{"formula": "film of η′-Cu6Sn5 (001) on bcc Nb (110)", "xc": "r2SCAN+rVV10", "work of separation [J/m²]": 3.02, "shortest distance across [Å]": 2.54, "contact potential [eV]": -0.248}
{"formula": "film of hexagonal Ti (0001) on fcc Cu (111), lattice match 2", "xc": "r2SCAN+rVV10", "work of separation [J/m²]": 4.16, "shortest distance across [Å]": 2.44, "contact potential [eV]": -0.110}
{"formula": "film of cubic ScSe (100) on orthorhombic BaSiN2 (010)", "xc": "r2SCAN+rVV10", "remark": "this method failed a lab check: work of separation", "work of separation [J/m²]": 0.431}
{"formula": "film of C15 ZrW2 (111) on cubic HfW2 (111)", "xc": "r2SCAN+rVV10", "work of separation [J/m²]": 7.38, "shortest distance across [Å]": 2.67, "contact potential [eV]": 1.37}
{"formula": "film of D022 NbGa3 (101) on η′-Cu6Sn5 (100)", "xc": "r2SCAN+rVV10", "work of separation [J/m²]": 2.33, "shortest distance across [Å]": 2.45, "contact potential [eV]": -0.00402}
{"formula": "film of cubic PbS (111) on orthorhombic K2Se3 (110)", "xc": "r2SCAN+rVV10", "work of separation [J/m²]": 0.431, "shortest distance across [Å]": 3.09, "interface dipole [eV]": 0.123}
{"formula": "film of AuCu3-type TmIn3 (100) on cubic SrSe (100)", "xc": "r2SCAN+rVV10", "remark": "this method failed a lab check: work of separation", "work of separation [J/m²]": 1.22}
{"formula": "Fm-3m PbSe(110) on F-43m DyNiSb(110)", "xc": "r2SCAN+rVV10", "work of separation [J/m²]": 1.99, "shortest distance across [Å]": 2.49, "interface dipole [eV]": 0.162}
{"formula": "film of cubic Rb2PbCl6 (110) on cuprite Cu2O (110)", "xc": "r2SCAN+rVV10", "work of separation [J/m²]": 1.06, "shortest distance across [Å]": 2.10, "interface dipole [eV]": 1.34}
{"formula": "P21 Te2O5(100) on Pnma YCuS2(001)", "xc": "r2SCAN+rVV10", "work of separation [J/m²]": 0.922, "shortest distance across [Å]": 1.99, "interface dipole [eV]": 1.17}
{"formula": "film of tetragonal AlInP2 (100) [zincblende (110)] on cubic PbS (100)", "xc": "r2SCAN+rVV10", "work of separation [J/m²]": 0.598, "shortest distance across [Å]": 2.14, "interface dipole [eV]": 1.11}
{"formula": "film of thortveitite-type In2Si2O7 (010) on cubic GeTe (111)", "xc": "r2SCAN+rVV10", "work of separation [J/m²]": 1.04, "shortest distance across [Å]": 1.91, "interface dipole [eV]": -0.418}
{"formula": "film of monoclinic MgGeO3 (11-1) on monoclinic PbTi3O7 (001)", "xc": "r2SCAN+rVV10", "work of separation [J/m²]": 1.33, "shortest distance across [Å]": 1.77, "interface dipole [eV]": -0.0733}
{"formula": "film of fcc Cu (110) on rhombohedral ZnSnF6 (01-12)", "xc": "r2SCAN+rVV10", "remark": "this method failed a lab check: work of separation", "work of separation [J/m²]": 0.498}
{"formula": "film of rhombohedral MgAl2Se4 (0001) on cubic Ge (100), lattice match 2", "xc": "r2SCAN+rVV10", "work of separation [J/m²]": 0.261, "shortest distance across [Å]": 3.27, "interface dipole [eV]": -0.522}
{"formula": "film of bcc Li (110) on MAX-phase Ti2AlN (10-10), lattice match 4", "xc": "r2SCAN+rVV10", "work of separation [J/m²]": 1.36, "shortest distance across [Å]": 2.07, "contact potential [eV]": -0.816}